Calculations on rock-salt PbSe (Fm-3m) (+2.4% biaxial strain in the (110) plane, other dimensions held) with PET-OMAD-S (machine-learned potential) yield an energy relative to the unstrained cell of 10.58 meV/atom and a mean in-plane stress, positive in tension of 2.341 GPa.
With PET-OMAD-S (machine-learned potential), we obtain for AlAsGa2P2 (Imm2, orthorhombic) (+3% equibiaxial strain in (010)) an energy relative to the unstrained cell of 17.78 meV/atom and a mean in-plane stress, positive in tension of 4.380 GPa.
With PET-OMAD-S (machine-learned potential), we obtain for Al6N5P (P31m, trigonal) (+2.4% (0001) biaxial strain, out-of-plane dimension fixed) an energy relative to the unstrained cell of 16.97 meV/atom and a mean in-plane stress, positive in tension of 9.248 GPa.
With DFT (LDA), we obtain for SnSe2O6 (P21/c) (+1.2% biaxial strain in the (100) plane) an energy relative to the unstrained cell of 0.607 meV/atom and a mean in-plane stress, positive in tension of 0.641 GPa.
With Stillinger-Weber (force field), we obtain for 15R-SZn (-1.5% [1-100] uniaxial strain) an energy relative to the unstrained cell of 0.932 meV/atom and a uniaxial stress, positive in tension of -1.042 GPa.
Calculations on CuGaC4N4 (P-43m) (+0.75% uniaxial strain along [111]) with DFT-r2SCAN yield an energy relative to the unstrained cell of 0.056 meV/atom and a uniaxial stress, positive in tension of 0.125 GPa.
Calculations on In4NP3 (R3m, rhombohedral) (+1% equibiaxial strain in (0001)) with HSEsol yield an energy relative to the unstrained cell of 2.207 meV/atom and a mean in-plane stress, positive in tension of 1.552 GPa.
Calculations on paraguanajuatite (Bi2Se3) (+2.4% [11-20] uniaxial strain) with rVV10 yield an energy relative to the unstrained cell of 2.973 meV/atom and a uniaxial stress, positive in tension of 1.315 GPa.
With MACE-MPA-0+D3(BJ) (machine-learned potential), we obtain for AsGa3P2 (P3m1, trigonal) (-3% equibiaxial strain in (0001)) an energy relative to the unstrained cell of 21.04 meV/atom and a mean in-plane stress, positive in tension of -5.478 GPa.
Calculations on BeZn4SeTe4 (Imm2) (+1.5% biaxial strain in the (001) plane, other dimensions held) with PET-OMAD-S+D3(BJ) (machine-learned potential) yield an energy relative to the unstrained cell of 4.156 meV/atom and a mean in-plane stress, positive in tension of 1.756 GPa.
With rVV10, we obtain for As2Bi4Se3 (P-3m1, trigonal) (-3% [1-100] uniaxial strain) an energy relative to the unstrained cell of 5.824 meV/atom and a uniaxial stress, positive in tension of -2.101 GPa.
With DFT-HSE06, we obtain for BiCu2LiS4 (I-42m, tetragonal) (-0.75% equibiaxial strain in (001)) an energy relative to the unstrained cell of 0.432 meV/atom and a mean in-plane stress, positive in tension of -0.427 GPa.